Simulation summary

Task: estimate the DFT-PBEsol result for a neutral N vacancy in Hf₂ZrCN₂ [I4/mmm, No. 139] (calculated in a cell of 30 atoms).
Answer: density of states within about 0.4 eV of the Fermi level 0.246 states/eV per atom

Task: estimate the DFT-PBE result for HfCrFe2 [P4/mmm].
Answer: density of states within about 0.4 eV of the Fermi level 1.201 states/eV per atom

Task: estimate the DFT (LDA) result for the ZrGeSi (110) surface [F222, No. 22] (4.4 Å thick film).
Answer: density of states within about 0.4 eV of the Fermi level 0.615 states/eV per atom

Q: What does DFT-PBEsol give for a Sc-on-Ta substitution in TiTaC [Imma, No. 74] (25% Sc doping)?
A: The density of states within about 0.4 eV of the Fermi level is 0.572 states/eV per atom.

Task: estimate the LAK result for a neutral P-on-W antisite defect in TaNbWP₃ [P3m1, No. 156] (calculated in a cell of 24 atoms).
Answer: density of states within about 0.4 eV of the Fermi level 0.280 states/eV per atom

Q: What does DFT-PBEsol give for a Co-on-Ni substitution (next to 8 Al and 3 Ti) in Ti₂Ni₂Cu₂Al₉ [P3m1, No. 156] (25% Co doping)?
A: The density of states within about 0.4 eV of the Fermi level is 0.461 states/eV per atom.

Q: What does DFT-PBEsol give for a N-on-O substitution in AgO [P4₂/mmc, No. 131] (6.25% N doping)?
A: The density of states within about 0.4 eV of the Fermi level is 0.468 states/eV per atom.

Task: estimate the DFT-PBEsol result for a Mn-on-In substitution in CuIn₂S₄ [I4₁/amd, No. 141] (1-in-8 replacement) (remark: doubtful).
Answer: density of states within about 0.4 eV of the Fermi level 0.437 states/eV per atom and spin polarisation near the Fermi level 6.15 %

Task: estimate the DFT-PBEsol result for ZrTaB₄ [P6/mmm, No. 191].
Answer: density of states within about 0.4 eV of the Fermi level 0.231 states/eV per atom

Q: What does DFT-PBEsol give for a Co-on-Ni substitution (next to 2 Ag and 10 Ni) in Ni₇Ag [Fm3̄m, No. 225] (3.57% Co doping)?
A: The density of states within about 0.4 eV of the Fermi level is 1.534 states/eV per atom, the spin polarisation near the Fermi level is -58.47 % and the largest spin moment on one atom is 1.777 μB.

Q: What does PBE+D3(BJ) give for Sr₂CuO₂Br₂ [I4/mmm, No. 139]?
A: The density of states within about 0.4 eV of the Fermi level is 0.135 states/eV per atom.

Q: What does DFT-r2SCAN give for Sr substituting for La (8-fold site) in La5Pb3 [P63/mcm] (1 in 20)?
A: The density of states within about 0.4 eV of the Fermi level is 0.813 states/eV per atom.